{"compound": "Hf-alloyed SrTiO3 perovskite with 1 Hf on the Ti sublattice per 4 formula units", "system": "(111)-oriented film under +2% biaxial strain, space group P1, pseudocubic axes with a ≤ b ≤ c", "method": "LDA", "remark": "not checked against measurements; for one orientation of the dopants; omits the quantum motion that keeps real SrTiO3 non-polar; includes local shifts around the defects", "avg. Ti polar shift ∥ a [Å]": 0.050, "b component of the average Ti polar displacement [Å]": 0.052, "mean polar off-centring of titanium along the c axis [Å]": 0.085}
{"compound": "aluminum-doped TiO2 anatase (2 Al in place of titanium and 1 vacant oxygen site in 16 formula units)", "system": "one SQS supercell relaxed to zero stress, P1 symmetry, parent anatase axes, a ≤ b", "method": "PBEsol", "remark": "not checked against measurements; includes local shifts around the defects", "avg. Ti polar shift ∥ a [Å]": 0.009, "b component of the average Ti polar displacement [Å]": 0.033, "mean polar off-centring of titanium along the c axis [Å]": 0.026, "ionic polarisation using formal charges [μC/cm²]": 5.8}
{"compound": "TiO2:Gd (rutile, 2 Gd_Ti + 1 V_O in 16 f.u.)", "system": "energetically most favorable arrangement found, stress-free (P1), referred to the ideal rutile cell with a ≤ b", "method": "r2SCAN+rVV10", "remark": "not checked against measurements; the rutile cell is partly reconstructed; the rutile cell can't hold a distortion that may lower it; undoped rutile TiO2 comes out much too soft; includes local shifts around the defects", "avg. Ti polar shift ∥ a [Å]": 0.050, "b component of the average Ti polar displacement [Å]": 0.045, "mean polar off-centring of titanium along the c axis [Å]": 0.034}
{"compound": "rutile cell of 16 TiO2 formula units in which hafnium replaces 1 of the titanium atoms", "system": "stress-free, space group Fmm2, the ideal rutile cell's axes a ≤ b", "method": "PBEsol", "remark": "not checked against measurements; functionals disagree on whether it's polar; undoped rutile TiO2 comes out much too soft; includes local shifts around the defects", "avg. Ti polar shift ∥ a [Å]": 0.000, "b component of the average Ti polar displacement [Å]": 0.000, "mean polar off-centring of titanium along the c axis [Å]": 0.043}
{"compound": "gallium- and chlorine-doped TiO2 anatase (1 Ga in place of titanium and 1 Cl in place of oxygen in 16 formula units)", "system": "most stable of the configurations tested, unstressed, P1 space group, axes in the ideal anatase setting with a ≤ b", "method": "LDA", "remark": "not checked against measurements; includes local shifts around the defects", "avg. Ti polar shift ∥ a [Å]": 0.026, "b component of the average Ti polar displacement [Å]": 0.027, "mean polar off-centring of titanium along the c axis [Å]": 0.019}
{"compound": "perovskite-type SrTiO3", "system": "(001) film at 0% biaxial strain, space group Cc, pseudocubic axes a ≤ b", "method": "r2SCAN+rVV10", "remark": "not checked against measurements; functionals disagree on how polar it is; its symmetry isn't settled; omits the quantum motion that keeps real SrTiO3 non-polar", "avg. Ti polar shift ∥ a [Å]": 0.037, "b component of the average Ti polar displacement [Å]": 0.037, "mean polar off-centring of titanium along the c axis [Å]": 0.034}
{"compound": "anatase TiO2 supercell of 8 formula units with 1 Dy and 1 Ta substituting for Ti", "system": "most stable of the configurations tested, unstressed, P1 space group, axes in the ideal anatase setting with a ≤ b", "method": "PBEsol", "remark": "not checked against measurements; functionals disagree on whether it's polar; includes local shifts around the defects", "avg. Ti polar shift ∥ a [Å]": 0.006, "b component of the average Ti polar displacement [Å]": 0.018, "mean polar off-centring of titanium along the c axis [Å]": 0.057}
{"compound": "perovskite SrTiO3 with 1 Ti for Sr and 1 Sr vacancy in 4 formula units", "system": "lowest arrangement found, stress-free, space group P1, pseudocubic axes a ≤ b ≤ c", "method": "LDA", "remark": "not checked against measurements; omits the quantum motion that keeps real SrTiO3 non-polar; includes local shifts around the defects", "avg. Ti polar shift ∥ a [Å]": 0.110, "b component of the average Ti polar displacement [Å]": 0.098, "mean polar off-centring of titanium along the c axis [Å]": 0.458, "ionic polarisation using formal charges [μC/cm²]": 72.6}
{"compound": "K/Ta co-substituted Sr2TiO4 (Ruddlesden-Popper phase, 2 K replacing Sr and 2 Ta replacing Ti in 4 f.u.)", "system": "lowest arrangement found, stress-free, space group Cm, the ideal Ruddlesden-Popper cell's axes a ≤ b", "method": "PBEsol", "remark": "not checked against measurements; functionals disagree on whether it's polar; its symmetry isn't settled; includes local shifts around the defects", "avg. Ti polar shift ∥ a [Å]": 0.027, "b component of the average Ti polar displacement [Å]": 0.027, "mean polar off-centring of titanium along the c axis [Å]": 0.036}
{"compound": "Hf-alloyed BaTiO3 perovskite with 2 Hf on the Ti sublattice per 8 formula units", "system": "Cm (No. 8), single SQS cell at zero stress, a ≤ b ≤ c in the pseudocubic setting", "method": "r2SCAN+rVV10", "remark": "not checked against measurements; includes local shifts around the defects", "avg. Ti polar shift ∥ a [Å]": 0.075, "b component of the average Ti polar displacement [Å]": 0.075, "mean polar off-centring of titanium along the c axis [Å]": 0.168}
{"compound": "yttrium-doped TiO2 anatase (2 Y in place of titanium and 1 vacant oxygen site in 16 formula units)", "system": "most stable of the configurations tested, unstressed, P1 space group, axes in the ideal anatase setting with a ≤ b", "method": "PBEsol", "remark": "not checked against measurements; the anatase cell is probably only metastable; functionals disagree on whether it's polar; includes local shifts around the defects", "avg. Ti polar shift ∥ a [Å]": 0.008, "b component of the average Ti polar displacement [Å]": 0.009, "mean polar off-centring of titanium along the c axis [Å]": 0.011}
{"compound": "TiO2:Y (rutile, 2 Y_Ti + 1 V_O in 12 f.u.)", "system": "energetically most favorable arrangement found, stress-free (P1), referred to the ideal rutile cell with a ≤ b", "method": "LDA", "remark": "not checked against measurements; the rutile cell can't hold a distortion that may lower it; functionals disagree on whether it's polar; undoped rutile TiO2 comes out much too soft; includes local shifts around the defects", "avg. Ti polar shift ∥ a [Å]": 0.035, "b component of the average Ti polar displacement [Å]": 0.046, "mean polar off-centring of titanium along the c axis [Å]": 0.005}